Computed values

Calculations on the reaction O-H* + InMe3 → O-InMe2* + CH4 (InMe3 = trimethylindium) at a full inhibitor layer of butanethiol (bound by BuSH + OH* → C4H9S* + H2O; 3.3 per nm²) on amorphous HfO2 with 6.7 OH per nm² (1.19 nm² cell) with rev-vdW-DF2//r2SCAN+rVV10 (remark: not checked against measurements; one patch of a glass that a learned potential made) yield a ΔE‡ relative to the separated reactants of -0.14 eV, a surface reaction barrier starting from the adsorbed state of 0.64 eV, a ΔE_TS, inhibited minus uninhibited surface, each at its best site of 0.42 eV, an energy change of reaction from isolated reactants to adsorbed products of -1.99 eV and an E(separated products) − E(separated reactants) of -1.86 eV.
Calculations on tricarbonyl(1,3-cyclohexadiene)ruthenium adsorbed on a full inhibitor layer of aniline (bound by aniline → C6H6N* + ½ H2; 4.5 per nm²), less one molecule per cell, on bare TiN(100) (1.78 nm² cell) with r2SCAN+rVV10 yield a shortest hydrogen–carbon distance, from the molecule to an inhibitor of 2.58 Å, a h(Ru) of the precursor above the uppermost heavy atom of the unperturbed layer of 2.2 Å and a net molecular charge in the adsorbed state (Bader partitioning) of -0.03 e.
Calculations on the reaction O-H* + Ni(dmap)2 → O-Ni(dmap)* + Hdmap (Ni(dmap)2 = bis(1-dimethylamino-2-propoxo)nickel) at a full inhibitor layer of (dimethylamino)trimethylsilane (bound by SiMe3(NMe2) + H* → SiC3H9* + C2H7N; 2.8 per nm²) on amorphous SiO₂ surface with an OH density of 4.1 nm⁻² (surface cell area 1.45 nm²) with ωB97M-V//r2SCAN+rVV10 (remark: not checked against measurements; crowded by its periodic images; from a constrained structure, not a true saddle; its electronic state is in doubt; one patch of a glass that a learned potential made; the slab has a lower form) yield a surface reaction barrier starting from the adsorbed state of 2.55 eV.
Calculations on the reaction O-H* + SiMe2(NMe2)2 → O-SiMe2(NMe2)* + HNMe2 (SiMe2(NMe2)2 = bis(dimethylamino)dimethylsilane) on amorphous Al2O3 with 7.2 OH per nm² (1.11 nm² cell) with ωB97M-V//r2SCAN+rVV10 (remark: not checked against measurements; one patch of a glass that a learned potential made; the slab has a lower form) yield an energy change of reaction from isolated reactants to adsorbed products of -1.68 eV and a desorption energy of the gaseous by-product of 0.49 eV.
With transition-state theory on r2SCAN+rVV10, we obtain for the reaction C3H9OSi* + H2 → C3H10OSi + H* at a full inhibitor layer of (dimethylamino)trimethylsilane (bound by SiMe3(NMe2) + H* → SiC3H9* + C2H7N; 2.8 per nm²) on wurtzite-structure (B4) CoO(0001) with 5.7 bridging OH per nm², standing in for the native oxide of cobalt (1.40 nm² surface unit cell, gas-phase pressure of 10 Pa) (remark: this method missed its lab check on layers' densities and losses) a common logarithm of the net per-site reaction rate in s⁻¹ at 150 °C, competition from other reactions ignored of -11.5, a common logarithm of the net per-site reaction rate in s⁻¹ at 250 °C, competition from other reactions ignored of -7.7, a common logarithm of the net per-site reaction rate in s⁻¹ at 350 °C, competition from other reactions ignored of -5.1 and a common logarithm of the net per-site reaction rate in s⁻¹ at 450 °C, competition from other reactions ignored of -3.2.
Calculations on tris(acetylacetonato)iridium adsorbed on a full inhibitor layer of (dimethylamino)trimethylsilane (bound by SiMe3(NMe2) → SiC5H14N* + ½ H2; 1.9 per nm²), less one molecule per cell, on bare ruthenium(0001) (1.57 nm² surface unit cell, gas-phase pressure of 10 Pa) with transition-state theory on rev-vdW-DF2//r2SCAN+rVV10 (remark: not checked against measurements; with estimated vibrations) yield a log10 of the fractional coverage of physisorbed or chemisorbed intact molecules in equilibrium with the gas at 250 °C, not counting reactions of -9.1.
With transition-state theory on r2SCAN+rVV10, we obtain for the reaction Ru(EtCp)2 → C14H17Ru* + H* (by C-H scission, on the surface's metal atoms; Ru(EtCp)2 = bis(ethylcyclopentadienyl)ruthenium) at a full inhibitor layer of (dimethylamino)trimethylsilane (bound by SiMe3(NMe2) → SiC3H9* + C2H6N*; 1.1 per nm²), less one molecule per cell, on 0.50 ML O/Mo(110) in the (2×1) phase (3-fold hollow sites) (1.82 nm² surface unit cell, gas-phase pressure of 10 Pa) (remark: not checked against measurements; with estimated vibrations) an Arrhenius activation energy of the reaction from the adsorbed state at 250 °C of 0.66 eV, a log10 of the prefactor of the reaction from the adsorbed state in s⁻¹ at 250 °C of 13.5, a lg(k/s⁻¹) for the reaction starting from the adsorbed state, 250 °C of 7.2, a log10 of the back-reaction rate constant in s⁻¹ at 250 °C of 5.4 and a log10 of the reactive sticking coefficient at 250 °C of -1.4.
With transition-state theory on r2SCAN+rVV10, we obtain for the reaction Hf(NMe2)4 → C8H23HfN4* + H* (by C-H scission; Hf(NMe2)4 = tetrakis(dimethylamido)hafnium) at a full inhibitor layer of aniline (bound by aniline → C6H6N* + ½ H2; 3.7 per nm²), less one molecule per cell, on bare copper(110) (1.08 nm² surface unit cell, gas-phase pressure of 10 Pa) (remark: not checked against measurements; assumes that the H is carried off; with estimated vibrations) a common logarithm of the net per-site reaction rate in s⁻¹ at 150 °C, competition from other reactions ignored of 3.6, a common logarithm of the net per-site reaction rate in s⁻¹ at 250 °C, competition from other reactions ignored of 2.5 and a common logarithm of the net per-site reaction rate in s⁻¹ at 350 °C, competition from other reactions ignored of 1.3.
With transition-state theory on rev-vdW-DF2//r2SCAN+rVV10, we obtain for the reaction O-H* + MoF6 → O-MoF5* + HF (with that O pulled off the surface in the product's settled form) on amorphous InGaZnO₄ surface with an OH density of 6.9 nm⁻² (1.16 nm² surface unit cell, gas-phase pressure of 10 Pa) (remark: this method missed its lab check on sticking probabilities; a lower, reacted state exists; includes a rearrangement of the surface; one patch of a glass that a learned potential made; other bonds change too; the slab has a lower form; with estimated vibrations) an Arrhenius activation energy of the reaction from the adsorbed state at 250 °C of 0.95 eV and a lg(k/s⁻¹) for the reaction starting from the adsorbed state, 250 °C of 4.3.
Calculations on the reaction Ru(cymene)(chd·H)* + H2 → RuH(cymene)(chd·H)* + H* (with that H on an atom that held the fragment) on amorphous Ta₂O₅ with 4.7 OH/nm² after O-H* + Ru(cymene)(chd) → O-Ru(cymene)(chd·H)* (1.27 nm² surface unit cell, gas-phase pressure of 10 Pa) with transition-state theory on r2SCAN+rVV10 (remark: not checked against measurements; a lower path may exist; one patch of a glass that a learned potential made; the slab has a lower form; with estimated vibrations) yield a log10 of the prefactor of the reaction from the adsorbed state in s⁻¹ at 250 °C of 11.7 and a lg(k/s⁻¹) for the reaction starting from the adsorbed state, 250 °C of 1.4.
Calculations on the reaction Ru(chd)(CO)3 → RuC9H8O3* (in which its C bonds to the surface's N; Ru(chd)(CO)3 = tricarbonyl(1,3-cyclohexadiene)ruthenium) on bare TaN(100), cubic phase, distorted (1.54 nm² surface unit cell, gas-phase pressure of 10 Pa) with transition-state theory on rev-vdW-DF2//r2SCAN+rVV10 (remark: this method missed its lab check on sticking probabilities; a structure isn't fully relaxed; its electronic state is in doubt; the ideal slab's distortion is peculiar to this cell; the product can fall back, so it assumes a further step that takes 1 s; with estimated vibrations) yield a common logarithm of the net per-site reaction rate in s⁻¹ at 150 °C, competition from other reactions ignored of -3.4, a common logarithm of the net per-site reaction rate in s⁻¹ at 250 °C, competition from other reactions ignored of -2.4, a common logarithm of the net per-site reaction rate in s⁻¹ at 350 °C, competition from other reactions ignored of -1.7 and a common logarithm of the net per-site reaction rate in s⁻¹ at 450 °C, competition from other reactions ignored of -1.2.
With rev-vdW-DF2//r2SCAN+rVV10, we obtain for MoF6 adsorbed on a full inhibitor layer of butylphosphonic acid (bound by BuPO3H2 → PC4H10O3* + ½ H2; 5.4 per nm²) on bare tungsten(110) (surface cell area 1.48 nm²) (remark: not checked against measurements; the adsorbed precursor is ionized, so this holds only at about one per cell) a molecular adsorption energy (negative if bound) of -1.71 eV.
Calculations on the reaction [C9H21NO3Si]H* + Ru(EtCp)2 → [C9H21NO3Si]Ru(EtCp)* + EtCpH (Ru(EtCp)2 = bis(ethylcyclopentadienyl)ruthenium) at a full inhibitor layer of (3-aminopropyl)triethoxysilane (bound by APTES → SiC9H22NO3* + H*; 1.7 per nm²), less one molecule per cell, on amorphous Si3N4 with 4.3 NH2 and 4.3 NH per nm² (1.16 nm² cell) with rev-vdW-DF2//r2SCAN+rVV10 (remark: not checked against measurements; its edge-sharing tetrahedra may be unusually reactive; one patch of a glass that a learned potential made; the slab has a lower form) yield a ΔE‡ relative to the separated reactants of 2.17 eV, a surface reaction barrier starting from the adsorbed state of 3.24 eV, an energy change of reaction from isolated reactants to adsorbed products of 1.80 eV and an E(separated products) − E(separated reactants) of 2.44 eV.
With HSE06-D3(BJ)//r2SCAN+rVV10, we obtain for bis(ethylcyclopentadienyl)ruthenium adsorbed on a full inhibitor layer of 3-hexyne (bound by hexyne + H* → C6H11*; 2.7 per nm²) on a-MoO₃ with 4.1 OH/nm² (Mo native oxide model) (surface cell area 1.46 nm²) (remark: not checked against measurements; one patch of a glass that a learned potential made) a molecular adsorption energy (negative if bound) of -0.68 eV.
Calculations on tricarbonyl(trimethylenemethane)ruthenium adsorbed on a full inhibitor layer of butanal (bound by butanal → C4H7O* + ½ H2; 5.4 per nm²), less one molecule per cell, on bare platinum(111) (surface cell area 1.67 nm²) with rev-vdW-DF2//r2SCAN+rVV10 (remark: not checked against measurements; the reference layer relaxed to a lower form) yield a molecular adsorption energy (negative if bound) of -0.38 eV.